DFT results

Compound; Space group; Case; Method; Result
BaTiO3; Amm2; Mo substituting for Ti, 1 in 8; SCAN+rVV10; "total spin magnetic moment of the cell 2 Bohr magnetons; maximum site-projected spin moment 1.387 Bohr magnetons"
La-Ag-Zn-Al compound La₄AgZn₂Al; R3̄m; (101̄0) face, film 6.1 angstroms in thickness; GGA-PBEsol; surface formation energy 1.0 J/m^2